Calculated properties

| crystal | functional | total-energy difference E − E_R3m [meV/atom] |
|---|---|---|
| 4H-silicon carbide | WC | -0.67 |